First-principles data

formula	symmetry	method	magnetic moment per atom [μB per atom]
Sr6PdPt	P312	PBE	0.0
Al<sub>5</sub>Mg<sub>3</sub>N<sub>12</sub>Si<sub>3</sub>Y	P1	r2SCAN	0.0
Li3Rh	P6/mmm	r2SCAN+D4	0.1
S<sub>2</sub>SrTl<sub>2</sub>	R-3m	r2SCAN	0.0
Na2LiGa3Te6	Fdd2	r2SCAN+rVV10	0.0
GeMgN<sub>2</sub>	Pmc2<sub>1</sub>	HSE06	0.0
Se<sub>3</sub>SnZr	P2<sub>1</sub>/m	rev-vdW-DF2	0.0
BaGa	Pm-3m	r2SCAN	0.0
CaCu<sub>2</sub>Mg<sub>2</sub>	P4/mmm	r2SCAN	0.0
BH<sub>4</sub>Tl	Pnma	r2SCAN	0.0
pyrite-type OsS<sub>2</sub>	-	r2SCAN	0.0
AsHMgSr	P3m1	r2SCAN	0.0
Cu<sub>3</sub>Li<sub>2</sub>NaTe<sub>3</sub>	Imm2	HSE06	0.0
AlCuP<sub>4</sub>Sn<sub>2</sub>	I-4	r2SCAN	0.0
Ba<sub>2</sub>MgMoN<sub>4</sub>	P3<sub>1</sub>21	r2SCAN	0.0
SrTaO3F	Cmc21	r2SCAN	0.0
CsGaSbBr7	P21/m	r2SCAN+rVV10	0.0
H₃KZn	R3m	r2SCAN	0.0
AsBrNb	C2/m	r2SCAN+D4	0.0
LiCa2NiN2	Pmmm	r2SCAN+rVV10	0.0
Bi<sub>2</sub>LiNa	P4/mmm	r2SCAN	0.0
CdMg<sub>2</sub>Pt	Fm-3m	PBE	0.0
Y3Ni3Ga	Cmcm	r2SCAN+rVV10	0.0
Bi<sub>3</sub>Br<sub>3</sub>O<sub>4</sub>Sr	I4mm	rev-vdW-DF2	0.0
CCl<sub>2</sub>Hf<sub>2</sub>In<sub>2</sub>	R-3m	r2SCAN+rVV10	0.0
Li<sub>2</sub>Se<sub>3</sub>Zn<sub>2</sub>	R-3m	HSE06+D3	0.0
Cs2SnO3	Cmcm	r2SCAN	0.0
CaSnZn	P6<sub>3</sub>mc	r2SCAN+rVV10	0.0
Ge2SiO6	C2	r2SCAN	0.0
AlCaGaO<sub>4</sub>	P1	HSE06	0.0
BNb<sub>3</sub>Re<sub>3</sub>Si<sub>2</sub>	P-6	r2SCAN	0.0
Au<sub>3</sub>Cs	R-3	r2SCAN	0.0